First-principles data

With PET-OMat-S (machine-learned potential), we obtain for Al2Pt3Ni3 (Fmmm, #69) an atomic volume of 13.3 Å^3/atom. With r2SCAN+D3(BJ), we obtain for indium monoselenide (P-1, #2) an atomic volume of 26.8 Å^3/atom. With hybrid DFT (HSE06), we obtain for ScYO4 (Cm, #8) an atomic volume of 11.7 Å^3/atom. With r2SCAN+D3(BJ), we obtain for Ti2TaHfSe8 (Cm, #8) an atomic volume of 22.8 Å^3/atom.